AuCuSn2 (P-6m2), neutral tin vacancy defect (next to 6 Au), 32-atom cell by DFT (PBEsol) -> average displacement of first-nearest-neighbor atoms away from the defect site 0.030 Å, maximum atomic displacement in the host lattice 0.112 Å
(11-20) Ga2Al2C3 surface (R-3m), 8.4 Å film by DFT (PBE) -> E_surf 1.54 J/m2
(010) In4AlP3Sb2 surface (R3m), 4.3 Å film by r2SCAN+D4 (remark: doubtful: it includes the strain energy of another functional's geometry) -> E_surf 0.55 J/m2
La3YO6 (P3m1), chlorine substituting for oxygen (site 3 of 6), 1 in 18 by SevenNet-0 (machine-learned potential) -> substitution energy 2.03 eV
(11-20) ScGaAlN3 surface (P3m1), 9.7 Å film by HSE03 -> calculated band gap 2.78 eV
HfZrO4 (Pc), neutral zirconium vacancy defect, 24-atom cell by DFT (PBEsol) -> net spin magnetisation per cell 3.999 Bohr magnetons, maximum local spin moment 0.745 Bohr magnetons
SnPbSSe, atomically thin sheet by rSCAN -> electron affinity χ 2.97 eV
TiSnS4 (P-3m1), neutral sulfur vacancy defect (next to 3 Ti), 24-atom cell by B3LYP (remark: doubtful) -> calculated largest eigenvalue gap in the neighborhood of the Fermi level 1.177 eV
GaAlNAs (P3m1), neutral Ga vacancy (4-fold site), 32-atom cell, from the pure elements by DFT-LDA (remark: doubtful: it includes the strain energy of another functional's geometry) -> formation enthalpy 0.97 eV
PtS2 (P-3m1), atomically thin sheet, 2 layers by DFT (PBEsol) -> electron affinity χ 4.58 eV
LaNiC2, film with its surfaces parallel to the (010) planes, about 9 Å thick (on the ordered crystal's own axes) by DFT (PBE) -> average DOS within approximately ±0.2 eV of the Fermi level 0.478 states/eV per atom
Al3GaN4 (Pm-3m) by DFT (PBEsol) -> average high-frequency dielectric constant 5.791, long-wavelength refractive index n_∞ averaged over polarisation directions 2.406, extraordinary minus ordinary refractive index 0.000
(100) Mg5ZnO6 surface (C2/m), 6.3 Å film by DFT (PBEsol) -> avg. NN distance r_NN 2.095 Å, film thickness t from the outermost nuclear positions 4.325 Å, smallest interatomic separation 2.077 Å
(11-20) NiPt surface (P-6m2), 9.4 Å film by AM05 -> average DOS within approximately ±0.2 eV of the Fermi level 1.663 states/eV per atom, electron spin polarization in an energy window around E_F -62.39 %, maximum local spin moment 0.815 Bohr magnetons
NiCuAl (I4mm) by MACE-MPA-0 (machine-learned potential) -> softest optical mode frequency at q = 0 (negative if unstable) 187.3 cm^-1
(001) WMo2Si6 surface (Immm), 19.2 Å film by DFT (PBEsol) -> average DOS within approximately ±0.2 eV of the Fermi level 0.333 states/eV per atom